Computed values

When ThSbS in P4/nmm is calculated with DFT (r2SCAN), the bulk elastic modulus is 89 GPa.